Calculated properties

| Formula | System | Functional | Result |
|---|---|---|---|
| gaseous RhMe2 | name: dimethylrhodium | ωB97M-V//ωB97X-D3(BJ) | Rh 4d share of the orbital emptied by vertical ionization 96 %; root-mean-square radius of the orbital emptied by vertical ionization 1.1 Å |
| gaseous RhCl(CO)2 | name: dicarbonylchlororhodium | ωB97M-V//ωB97X-D3(BJ) | Rh 4d share of the orbital emptied by vertical ionization 78 %; Rh 5s share of the orbital emptied by vertical ionization 11 %; Cl 3p share of the orbital emptied by vertical ionization 6 %; root-mean-square radius of the orbital emptied by vertical ionization 1.2 Å |